DFT results

At the HSE level, a Si atom (bonded to 3 N at 1.71 to 1.74 Å and 1 Si at 2.41 Å; 2.0 Å from the defect's centre; 0.7 Å into the amorphous Si3N4 from the interface at the N face (000-1) of Al0.25Ga0.75N) at an N vacancy (charge -1; 1.4 Å into the amorphous Si3N4 from the interface at the N face (000-1) of Al0.25Ga0.75N) in a stack of Si3N4/Al0.25Ga0.75N system (polar Al0.25Ga0.75N orientations) (remark: one small model of the interface) shows a net charge on Si from ground-state IAO population analysis of 1.15 e.
At the HSE level, a Si atom (bonded to 4 O at 1.59 to 1.77 Å; 3.3 Å from the defect's centre; 2.0 Å into the amorphous SiO2 from the interface) at an O vacancy (charge +2; 1.2 Å into the amorphous Al2O3 from the interface) in a stack of amorphous Al2O3 on amorphous SiO2 (remark: one small model of the interface; includes a wider rearrangement of the stack) shows a net charge on Si from ground-state IAO population analysis of 1.83 e.
At the HSE level, a Si atom (bonded to 3 O at 1.61 to 1.62 Å and 1 Si at 2.43 Å; 1.3 Å from the defect's centre; 4.4 Å into the amorphous SiO2 from the interface) at an O vacancy (charge 0; 3.9 Å into the amorphous SiO2 from the interface) in a stack of model 2 of the SiO2/Si(001) interface (remark: one small model of the interface) shows a net charge on Si from ground-state IAO population analysis of 1.41 e.
At the HSE level, a Si atom (bonded to 4 O at 1.62 to 1.64 Å; 2.1 Å into the amorphous SiO2 from the Si/SiO2 interface at the channel's upper face) in a stack of HfO2/SiO2/(110) Si heterostructure (remark: one small model of the interface) shows a net charge on Si from ground-state IAO population analysis of 1.80 e.